First-principles data

crystal  space group  case  functional  remark  result
hydrogen-terminated silicon (110) surface (one H per topmost atom) after uptake of 1.6 HCl per square nanometer  -  recoil ejection of H from the surface, outward normal impulse on the hydrogen atom, bound to 1 surface silicon atom and recessed 1.12 Å from the highest atom, recoil energy 4.086 eV, one trajectory in a 1.25 nm² cell at 0 K  r2SCAN molecular dynamics  -  backward pull on the H atom 1.95 fs into the trajectory 1.27 eV/Å; backward pull on the H atom 4.07 fs into the trajectory 2.65 eV/Å; backward pull on the H atom 6.24 fs into the trajectory 2.90 eV/Å; backward pull on the H atom 10.89 fs into the trajectory 0.91 eV/Å; backward pull on the H atom 17.52 fs into the trajectory 0.22 eV/Å; backward pull on the H atom 27.1 fs into the trajectory 0.04 eV/Å
a-InGaO (In:Ga = 2:1)  -  O atom (bonded to 2 In and 1 Ga; 3.50 Å from the defect) at an O vacancy holding two H (charge 0; as two H on metals; the missing O was bonded to 4 In; nearest metals In at 2.2 Å, In at 2.2 Å, In at 2.3 Å, In at 2.4 Å and Ga at 3.7 Å)  r2SCAN meta-GGA  not checked against measurements; a learned potential made the glass; with the core hole its sign may differ  initial-state oxygen 1s core-electron binding energy minus its mean value in the film without defects -0.53 eV; O 1s binding energy shift without final-state effects, relative to the same atom in the absence of the defect 0.01 eV
MgO  Fm-3m  Re on Mg's site, net spin 2 μB at charge +1 and 1 μB at charge 0  DD-r2SCAN  -  offset ΔQ of the potential energy curve minima for charge states +1 and 0 1.10 amu^½ Å; max. atomic displacement, +1/0 0.10 angstrom
bare Ru(0001)  -  band of the rock of CH3 bonded to three Ru (4 modes per cell) at the reacting site before the step AlMe2* → AlMe* + Me* (earlier: AlMe3 monomer dissociates at its bond to Me), 1.0 nm² cell  DFT (PBEsol)  not checked against measurements; one Me had left the Al atom beforehand, which the equation doesn't show; other bonds also changed, which the equation doesn't show  infrared intensity I⊥ (per cell, field perpendicular to the surface plane) 0.1 km/mol
Nb diffusion in bulk fcc Ir  -  -  DFT (PBEsol)  the same calculation in r2SCAN missed its lab check  activation energy of diffusion, Ea, with any defect formation energy included 4.72 eV
clean Si0.5Ge0.5(100) p(2x2) slab with tilted dimers  -  one impact of a neutral 15 eV Ar atom, polar angle 0°, aim offset 0.1 Å from the middle of the largest open gap between the top atoms, incoming line 0.51 Å from Ge (2.9 Å below top) and 1.52 Å from Ge (4.3 Å below top), 0 K substrate, at the moment the projectile feels the largest force  PBEsol on r2SCAN geometries  not checked against measurements; one trajectory, not a mean  potential energy relative to the slab at rest and the projectile at infinity 9.21 eV
β-Ga2O3  -  Li_Ga-H_i, charge 0, spin 1/2, on the Ga site with 4 O at a mean 1.84 Å, about C1 symmetry, nucleus: Li with 4 O at 1.79 to 2.01 Å, part of the defect, 1.9 Å from the atom with the most spin  r2SCAN on HSE06 geometries  the sign means little, as η is near 1  nuclear quadrupole coupling constant of lithium-7 0.20 MHz
α-cristobalite SiO2(101) with a single-silanol density of 4.9 nm⁻²  -  band of the Si-O stretch of OH bonded to Si (mixed with the motion of the slab's own bonds; 5 modes per cell) at the reacting site after the step O-SiMe3* + Al2Me6 → O-Al2Me5* + SiMe4 (earlier: SiMe3(NMe2) binds at O-H and loses NMe2 as HNMe2), 1.6 nm² per periodic cell  r2SCAN+rVV10  such values missed their lab check in r2SCAN+rVV10; the product may have lower forms  minimum harmonic wavenumber among the band's modes 945 cm⁻¹; ν̃_harm of the band's highest-wavenumber component 983 cm⁻¹
chlorinated m-HfO2(-111) with 9.2 Cl/nm²  -  ligand transfer Cl* + Zn(CH3)2 → CH3* + ZnCl(CH3), which hands CH3 to a top Hf atom (originally bonded to 4 O and 3 Cl), 1.31 nm² slab cell  ωB97M-V//r2SCAN+rVV10  r2SCAN+rVV10 missed its lab check on barriers; includes the strain of a crowded layer  energy barrier from the adsorbed state 0.98 eV; transition-state energy relative to the separated reactants 0.56 eV
Cl diffusion along the Σ5 (001) twist grain boundary in fcc Rh  -  -  r2SCAN meta-GGA  this method missed its lab check  relative energy of substitutional Cl, referenced to the most stable Cl state there 0.00 eV; substitutional chlorine–rhodium vacancy pair energy relative to the most stable chlorine state there 0.19 eV
[Hf(C5H9NO2)(OH)4(H2O)] in water  -  octahedral, singlet, ligand bound by 1 carboxyl O, protonated at amine N; ligand, in any protonation state: L-prolinate  B3LYP-D4/C-PCM with no outer waters  -  highest harmonic frequency 3857 cm⁻¹
N/Ag(111) with 13.9 N atoms nm⁻² adsorbed on the originally clean surface  -  0.86 nm² slab cell  RPBE//r2SCAN+rVV10  a rebuilt layer, which a real surface needn't reach; r2SCAN+rVV10 missed its lab check on level shifts; the slab may be too thin  work function Φ 5.66 eV; shift in work function (ΔΦ) caused by the surface modification 1.40 eV